r²SCAN gives a Cl–Ga defect pair (ClO–GaAl) in alpha-alumina in R-3c, rhombohedral (q = +1) a net Bader charge of one aluminum atom located 3.5 Å from the centre of the defect of 2.52 e, a net Bader charge of one oxygen atom located 3.6 Å from the centre of the defect of -1.68 e, a net Bader charge of one oxygen atom located 3.8 Å from the centre of the defect of -1.67 e, a net Bader charge of one oxygen atom located 3.9 Å from the centre of the defect of -1.68 e and a net Bader charge of one oxygen atom located 4.7 Å from the centre of the defect of -1.68 e.